Computed values

Calculations on CuNaO₂ (C2/m, monoclinic) (temperature: 300) with Boltzmann equation in the hybrid HSE06 yield an orientationally averaged κ_ph at T = 300 K from the BTE with HSE06 force constants of 16.58 W m-1 K-1, a smallest eigenvalue of κ_lat (HSE06, phonon BTE, T = 300 K) of 4.15 W m-1 K-1, a max-to-min anisotropy ratio of the phonon thermal conductivity at 300 K from HSE06 BTE calculations of 9.15, a mode-averaged relative phonon linewidth ⟨Γ/ω⟩ (HSE06 + BTE, 300 K) of 2.16 % and a proportion of lattice thermal conductivity due to interband phonon tunnelling at 300 K (Boltzmann transport, HSE06) of 1.63 %.